Computed values

## La2O7TiZr [Imma, no. 74], neutral La on the Zr site, 44-atom cell
r2SCAN results
total spin magnetic moment of the cell: 1 Bohr magnetons
largest atomic spin magnetic moment: 0.205 Bohr magnetons